Within HSE06 hybrid DFT, Co on Si's site near the interface of pseudomorphic Si0.75Ge0.25 on Si(001) (2.1 Å into the Si0.75Ge0.25 from interface 1, site bonded to 4 Si) (remark: one site in one model) is found to have a net spin moment of the cell at charge 0 of 1 μ_B, a shortest bond length of the Co atom, to Si, charge state 0 of 2.317 Å, an IAO-based partial atomic charge on Co at total charge 0 of 0.61 e and a largest Hirshfeld atomic magnetic moment, on Co, in charge state 0 of 1.72 μ_B.

Within PBEsol ΔSCF on r²SCAN+rVV10 geometries, an I atom (bonded to 3 Co of the surface) of reacted HI (split into I (on Co) and H (on Co)) on adsorbate-free Co(0001) (adsorbate coverage of 1.19 per nm²) (remark: not checked against measurements; other products may be lower) is found to have a ΔBE(I 3d5/2) vs. I bonded to H in HI(g) (adsorbate-free surface work function Φ added) of -2.82 eV.

Within r²SCAN+rVV10//rev-vdW-DF2, the transfer of one hydrogen atom from H2O* to the surface, leaving OH*, on Ir(111) initially covered with 1.9 Cp rings/nm² (cell cross-section 1.61 nm^2) (remark: not checked against measurements; the layer rearranges into a lower form than its reference; the layer has a lower arrangement that the search missed) is found to have a reaction energy at infinite separation of the adsorbed species of -0.10 eV.

An I_i center in cubic Pd (space group Fm-3m) (lowest-energy site, I coordinated by 10 Pd, host Pd pushed off lattice sites) was studied in r2SCAN meta-GGA (remark: run without spin, though r2SCAN would give the crystal moments), where its energy quantum of the softest of the three localised iodine vibrations with the host held fixed equals 21 meV, its energy quantum of the second-highest of the three localised iodine vibrations with the host held fixed equals 21 meV and its energy of the highest of the three local vibrational modes of I in a frozen host lattice equals 28 meV.